Calculated properties

Formula  Space group  Case  Method  Remark  Result
Al₅AgCoRu₃  Cm  -  HSE  -  density of states within about 0.4 eV of the Fermi level 0.221 states/eV per atom; spin polarisation near the Fermi level -1.63 %; largest spin moment on one atom 2.472 μB
La3CoAl3Sn2  P-62m  (10-10) surface, 6.4 Å film  HSE  -  calculated band gap 0.00 eV
Al₂MnMo₃C₂(11-20) surface  P3m1  5.9 Å film  GGA-PBEsol  -  density of states within about 0.2 eV of the Fermi level 0.809 states/eV per atom; spin polarisation near the Fermi level -7.59 %; largest spin moment on one atom 2.289 μB
Pb3SnS4  Amm2  neutral Sn-on-S antisite (next to 3 Pb and 2 Sn), 24-atom cell, from the pure elements  LDA  doubtful: it includes the strain energy of another functional's geometry  formation energy 2.76 eV